Zr2TiNiPd3As4 (Pm) by r2SCAN => average Bader volume of Zr 13.7 Å³, average Bader volume of Ti 10.7 Å³, average Bader volume of Ni 12.9 Å³, average Bader volume of Pd 18.3 Å³, average Bader volume of As 20.8 Å³
C11H12N2O4S (P-1) by r²SCAN+rVV10 => average Bader volume of C 8.8 Å³, average Bader volume of H 6.2 Å³, average Bader volume of O 16.2 Å³, average Bader volume of N 13.3 Å³, average Bader volume of S 4.1 Å³
La₈RuIr₅ (I4̄) by r2SCAN => average Bader volume of La 22.3 Å³, average Bader volume of Ru 29.1 Å³, average Bader volume of Ir 30.8 Å³
Zr11VO24 (P1) by r²SCAN+U => average Bader volume of Zr 10.0 Å³, average Bader volume of V 7.5 Å³, average Bader volume of O 12.7 Å³
Mn₃Pd₁₂In (P4/mmm) by r2SCAN => average Bader volume of Mn 10.9 Å³, average Bader volume of Pd 16.3 Å³, average Bader volume of In 14.5 Å³
ScNi₂Sb₂ (P4/nmm) by r2SCAN => average Bader volume of Sc 13.2 Å³, average Bader volume of Ni 15.6 Å³, average Bader volume of Sb 24.6 Å³
Cs₂RbBAs₂ (C2/c) by r²SCAN+rVV10 => average Bader volume of Cs 40.2 Å³, average Bader volume of Rb 31.2 Å³, average Bader volume of B 15.6 Å³, average Bader volume of As 45.6 Å³
PdAg₂Au₆ (C2/m) by r2SCAN => average Bader volume of Pd 16.2 Å³, average Bader volume of Ag 15.7 Å³, average Bader volume of Au 18.6 Å³
γ-Na₂B₄O₇ (P1̄) by r2SCAN => average Bader volume of Na 8.8 Å³, average Bader volume of B 1.4 Å³, average Bader volume of O 15.4 Å³
Ba4RhRe2O12 (R3m) by r2SCAN => average Bader volume of Ba 22.1 Å³, average Bader volume of Rh 11.4 Å³, average Bader volume of Re 9.0 Å³, average Bader volume of O 12.9 Å³
C₁₈H₁₅Cl₂NO₃ (P1̄) by r²SCAN+rVV10 => average Bader volume of C 9.2 Å³, average Bader volume of H 6.4 Å³, average Bader volume of O 16.8 Å³, average Bader volume of N 22.0 Å³, average Bader volume of Cl 30.7 Å³
Sc₃Pd₂Al₇ (R3̄m) by r2SCAN => average Bader volume of Sc 12.7 Å³, average Bader volume of Pd 27.5 Å³, average Bader volume of Al 16.3 Å³
ordered Mg₁.₅Zn₀.₅Sn (Ibam) by r2SCAN => average Bader volume of Mg 7.9 Å³, average Bader volume of Zn 20.1 Å³, average Bader volume of Sn 46.1 Å³
Ca4GeSi (R-3m) by r2SCAN => average Bader volume of Ca 17.1 Å³, average Bader volume of Ge 57.9 Å³, average Bader volume of Si 57.8 Å³
Cs₃LiPa₃Se₈ (R3̄m) by r²SCAN+rVV10 => average Bader volume of Cs 38.7 Å³, average Bader volume of Li 4.4 Å³, average Bader volume of Pa 21.6 Å³, average Bader volume of Se 39.3 Å³
Cs3Cu3P2 (R-3m) by r²SCAN+rVV10 => average Bader volume of Cs 35.0 Å³, average Bader volume of Cu 19.6 Å³, average Bader volume of P 29.8 Å³
Cu₃S₂ (P4̄2₁m) by r2SCAN => average Bader volume of Cu 12.1 Å³, average Bader volume of S 20.2 Å³
MgSO₄·5H₂O (P1̄) by r²SCAN+rVV10 => average Bader volume of Mg 4.6 Å³, average Bader volume of H 1.7 Å³, average Bader volume of S 3.5 Å³, average Bader volume of O 16.6 Å³
Ca₆Ag₂Ga (Fmmm) by r2SCAN => average Bader volume of Ca 19.7 Å³, average Bader volume of Ag 54.0 Å³, average Bader volume of Ga 49.8 Å³
BaCaLaBiO₆ (P4₂/nnm) by r2SCAN => average Bader volume of Ba 23.6 Å³, average Bader volume of Ca 10.9 Å³, average Bader volume of La 19.4 Å³, average Bader volume of Bi 12.1 Å³, average Bader volume of O 14.6 Å³
LuNiH4 (Cmcm) by r2SCAN => average Bader volume of Lu 13.1 Å³, average Bader volume of Ni 11.4 Å³, average Bader volume of H 5.4 Å³
Ba₁₂Pd₅O₂ (C2/m) by r2SCAN => average Bader volume of Ba 35.6 Å³, average Bader volume of Pd 46.4 Å³, average Bader volume of O 18.2 Å³
VAs (P6̄m2) by r2SCAN => average Bader volume of V 10.8 Å³, average Bader volume of As 19.2 Å³
Ta₂Se₃ (C2/m) by r2SCAN => average Bader volume of Ta 14.5 Å³, average Bader volume of Se 24.6 Å³